First-principles data

Task: estimate the r2SCAN+rVV10 result for the band of the O-H stretch of hydrogen-bonded OH bonded to Si (one mode per cell) at the reacting site before the step B-O-H* + Hf(NMe2)4 → B-O-Hf(NMe2)3* + HNMe2 (earlier: BCl3 binds at O-H and loses Cl as HCl, then H2O replaces the grafted group's Cl with OH, releasing HCl (twice)) on OH-terminated α-cristobalite SiO2(101) with 4.9 single Si-OH groups per nm² (1.6 nm² cell) (remark: such values missed their lab check in r2SCAN+rVV10).
Answer: harmonic frequency 3595 cm-1 and harmonic frequency with H replaced by D 2621 cm-1